Pb2ZrTiO6 (I4mm)
functional: r²SCAN
average volume per atom: 14 Å^3/atom

monoclinic As5 Ca1 Co4 Ge1 Na1 Ti2 W2 (#6)
functional: r²SCAN
ρ: 7.32 g/cm³
E_coh per atom: 4.58 eV atom⁻¹
DOS at the Fermi level: 0.30 per eV per atom

AlGe2 (Pmma)
functional: r2SCAN, from the Fermi surface
average Drude plasma frequency: 4.02 eV

YBi7Mo4O24 (P1)
functional: r2SCAN with the gap of HSE06, with independent particles
imaginary part of the film's refractive index at 633 nm: 0.00
thin-film refractive index (n) at λ = 633 nm: 2.44